crystal, symmetry, theory, remark, formation energy [eV per atom]
Sn2Ga2Au5, P-1, r2SCAN+SOC, doubtful: it includes the strain energy of another functional's geometry, -0.15
CrTi3HfN4, Cm, HSE06, doubtful: it includes the strain energy of another functional's geometry, -1.47
ScO, R-3m, r2SCAN+D3(BJ), -, -3.17
TaZr3Si4C8, P1, optPBE-vdW, doubtful: it includes the strain energy of another functional's geometry, -0.11
FeTiAs, P-62m, PBEsol, -, -0.76
Pt3Pd3W2, C222, HSE06, doubtful: it includes the strain energy of another functional's geometry, -0.20
Al5P3As2, C2, rSCAN, doubtful: it includes the strain energy of another functional's geometry, -0.72
Zn4Pd2Pt3, P-3m1, OFR2, doubtful: it includes the strain energy of another functional's geometry, -0.49
LiSbO2, P21/m, vdW-DF2, -, -1.73
Ta3GeSi5, C2, SevenNet-l3i5 (machine-learned potential), -, -0.43
Cd3BeMg2Te6, P3m1, r2SCAN, -, -0.66
Rh3Ta, P63/mmc, r2SCAN+SOC, -, -0.62
Zn5MnZr2Hf4, Cm, HSE06, doubtful: it includes the strain energy of another functional's geometry, -0.11
SrGe2I3Br3, Cm, LDA, doubtful: it includes the strain energy of another functional's geometry, -1.24
Sn5Ge2Si5, Pm, HSE06, -, 0.16
Si5C3Sn2, Cm, r2SCAN, -, 0.31
GaAgV2, P21/m, HSE06, -, -0.04
AgAs2, P21/c, r2SCAN, doubtful: it includes the strain energy of another functional's geometry, 0.03
Ni2MgSi2, I4/mmm, r2SCAN+rVV10, -, -0.39
Fe4ZrSiGe, Cmmm, rVV10, doubtful: it includes the strain energy of another functional's geometry, -0.31
Sn2Ca3BaSb4, C2, PBEsol, -, -0.73
MnAsS4, C2/m, r2SCAN, doubtful: it includes the strain energy of another functional's geometry, -0.43
Ti2C, Pnma, LDA, doubtful: it includes the strain energy of another functional's geometry, -0.68
AlMo2W, P42/mmc, PBEsol, -, -0.19